Calculated properties

CdPbTe$_2$(100) surface in Pmn2$_1$, 9.1 Å thick film
functional: PBE
E$_{surf}$: 0.1 J/m^2

FeCeSi(100) surface in P4/nmm, 6.1 Å thick film
functional: PBE
average nearest-neighbor distance: 2.448 Å
slab thickness between the outermost nuclei: 4.427 Å
min. internuclear distance: 2.312 Å

ZrZnO$_3$(11$\bar{2}$0) surface in R3c, 10.6 Å thick film
functional: MACE-MPA-0+D3(BJ) (machine-learned potential)
E$_{surf}$: 1.5 J/m^2

Al$_2$Ru$_2$LaB in P4/mmm, substitutional Co on the Ru site (CoRu), 1 out of 8
functional: PBE
remark: doubtful: it includes the strain energy of another functional's geometry
substitution energy: 0.6 eV

As$_2$Se$_3$ in P2$_1$/c
functional: PBE+D3(BJ)
average spacing between neighboring layers: 4.839 Å

HfZrTiGeO8 in P222
functional: r2SCAN
remark: doubtful
electron effective mass m*: 2.65 m_e

tetragonal Pt$_2$Si(100) surface, 6.0 Å thick film
functional: PBE
E$_{surf}$: 1.5 J/m^2

ordered Mg$_{0.5}$Zn$_{0.5}$O(11$\bar{2}$0) surface in P3m1, 4.9 Å thick film
functional: LDA
calculated energy band gap: 2.1 eV
experimental value: Mg0.5Zn0.5O (alloy): band gap = 4.5 eV (film, metastable solid solution)

InB3P2Sb2 in R3m, (11-20) surface, 9.3 Å film
functional: r2SCAN
valence band maximum below the vacuum level: 4.9 eV

Sb, (0001) thin film, ca. 11 Å thick, outermost antimony exchanged for tin
functional: PBEsol
density of states N(E) averaged over approximately E$_F$ ± 0.2 eV: 0.577 states/eV per atom

NiIr$_2$, (0001) thin film, ~13 Å thick ({111} of the parent cubic lattice)
functional: PBE
density of states N(E) averaged over approximately E$_F$ ± 0.2 eV: 1.457 states/eV per atom
spin polarization around the Fermi energy: -12.13 %
largest single-site spin moment (m$_{max}$): 0.468 Bohr magnetons

HfSSe in R3m, two-dimensional structure, 2-layer-thick film
functional: PBE0@PBE
remark: doubtful
conduction band minimum below the vacuum level: 5.2 eV

montroydite (HgO) in Pnma, N substituting for O, 1 in 16
functional: LDA
remark: doubtful: it includes the strain energy of another functional's geometry
substitution energy: 3.4 eV

ZnGaInO$_4$ in R3m, substitutional N on the O site (NO) (next to 3 In and 1 Zn), 25% N doping
functional: PBEsol
net spin magnetisation per cell: 1 Bohr magnetons
largest single-site spin moment (m$_{max}$): 0.576 Bohr magnetons

Ti$_4$CaP$_6$O$_{24}$ in R$\bar{3}$, neutral Ti vacancy (VTi) (site 1 of 2), relative to the pure elements, supercell of 35 atoms
functional: PBEsol
E$_{form}$: 17.2 eV

CoTiSi(100) surface in Pnma, 12.2 Å thick film
functional: PBE
density of states N(E) averaged over approximately E$_F$ ± 0.2 eV: 0.951 states/eV per atom